Simulation summary

Calculations on interstitial F diffusion in TiN (space group Fm-3m) (F2 pressure of 1 bar, dilute limit assumed, compound phases excluded) with PBEsol + harmonic transition-state theory on rescaled r2SCAN geometries and vibrations (remark: not checked against measurements) yield a log10 P (permeability in atoms/m/s, T = 100 °C) of -35.3, a log10 P (permeability in atoms/m/s, T = 400 °C) of -11.5 and a log10 P (permeability in atoms/m/s, T = 800 °C) of -0.3. Calculations on the reaction Al-N + NH3 → Al-NH2 + H-N of one molecule with one Al-N bond in AlN glass (reaction at one typical 1.84 Å bond, where the attacked Al has 4 N ligands and the departing N binds 4 Al at 85°, 126° and 129° to that bond) with r2SCAN on r2SCAN+rVV10 geometries (remark: the same calculation in r2SCAN+rVV10 missed its lab check on reaction energies; a learned potential made the glass; other bonds change too; the search is unsure in glasses with a metal; the attacked bond doesn't fully break; includes a lasting rearrangement of the glass) yield a ΔE_rxn (vs. free molecule + empty glass, negative = favourable) of 2.20 eV.